[MACE-MPA-0 (machine-learned potential)] Zr3TaSi4 in Pm: shear modulus (Hill average) = 105.6 GPa, Young's modulus (Hill average) = 260.9 GPa, Poisson's ratio (Hill average) = 0.235, longitudinal speed of sound in a polycrystal = 6.636 km/s, transverse speed of sound in a polycrystal = 3.907 km/s, elastic Debye temperature = 501.3 K